Simulation summary

Calculations on the reaction H2O* → OH* + H* on Si-terminated PtSi(011) (axes b < a < c) precovered with 7.6 O per nm² (1.58 nm² cell) with r2SCAN+rVV10//rev-vdW-DF2 (remark: the same calculation in rev-vdW-DF2 missed its lab check on clean surfaces' barriers; the layer has a lower arrangement that the search missed; the surface itself rearranges; counts from the reactant's rearranged layer; may include a further rebuilding of the surface; any barrier to entering the layer is left out) yield a transition-state energy referenced to the vapor-phase reactant of -0.36 eV.
With r2SCAN+rVV10//rev-vdW-DF2, we obtain for the reaction Mo(CH2CHCH2)Cp(CO)2* → Mo(CH2CCH2)Cp(CO)2* + H* on Mo(321) precovered with 6.6 CO per nm² (periodic surface cell of 1.67 square nanometres) (remark: the same calculation in rev-vdW-DF2 missed its lab check on clean surfaces' barriers; the barrier may be far too high, as the path may not begin at the reactant's lowest pose; any barrier to entering the layer is left out) a transition-state energy referenced to the vapor-phase reactant of -3.38 eV.